compound; symmetry; functional; result
Cr2NiRh; No. 59; DFT (r2SCAN); "mean Bader charge (Cr) 0.70 e; mean Bader charge (Ni) -0.45 e; mean Bader charge (Rh) -0.95 e"
Sr3LaIr8; No. 160; DFT (r2SCAN); "mean Bader charge (Sr) 1.32 e; mean Bader charge (La) 1.55 e; mean Bader charge (Ir) -0.69 e"